Formula & Space group & Case & Method & Remark & Result \\
\hline
single B atom inserted into amorphous Ti$_{35}$Al$_{15}$N$_{50}$ & - & single cell, highest saddle of the easiest percolating path, neighbours N 1.36, Ti 2.14, Ti 2.21, Ti 2.40 Å, no ZPE & PBEsol on rescaled r2SCAN geometries & not checked against measurements; the glass itself settled at a site, which makes this unsure; the glass itself settled at a saddle, which makes this unsure; a most stable site has a host atom moved to another place, and a lower one may have been missed; for H in metallic glasses such barriers are mostly above the measured ones; a learned potential made the glass & energy barrier to diffusion E$_{diff}$ 3.80 eV \\
reaction AlH(Cp)* → Al(Cp)* + H* on Al/Ir-terminated IrAl(110) & - & - & harmonic transition-state theory on r2SCAN+rVV10//rev-vdW-DF2 & the same calculation in rev-vdW-DF2 missed its lab check on barriers; an adsorbate's ring lies on the surface, and has nearly left its metal; DFT didn't follow the whole path & log10 k$_f$(200 °C) in s⁻¹ 6.0; log10 k$_f$(300 °C) in s⁻¹ 7.3; log10 k$_f$(400 °C) in s⁻¹ 8.1 \\
bare Ir(111) & - & surface Ir atom (bonded to 9 Ir, and to Si of the adsorbate; 0.1 Å above the adsorbate-free surface's top heavy atom) beside intact adsorbed SiH3, coverage 0.98 per nm² & r2SCAN ΔSCF on r2SCAN+rVV10 geometries & its lab check passed, but had no case like this; at best metastable, as a reacted form is lower & Ir 4f7/2 core-level binding energy relative to E$_F$ (calibrated against one experimental peak) 60.41 eV; binding energy offset of the iridium 4f7/2 photoemission peak from the substrate's own peak -0.40 eV; Ir 4f7/2 CLS in the initial-state approximation, relative to the substrate peak -0.58 eV; final-state (screening) contribution to the Ir 4f7/2 binding energy shift from the substrate line 0.18 eV \\
IrO$_2$ (iridium dioxide) & P4$_2$/mnm & (101) slab, rutile structure, 15.5 Å thick slab, O-terminated on both sides, relaxed in a (1×1) surface cell, cleaved between atomic planes 0.99 Å apart, Ir atom 0.76 Å below the topmost atom & r2SCAN & - & outward relaxation relative to the bulk-terminated position -0.03 Å; lateral displacement relative to the bulk-terminated position 0.12 Å; partial charge from Bader analysis 1.73 e; shortest iridium-oxygen distance 1.876 Å \\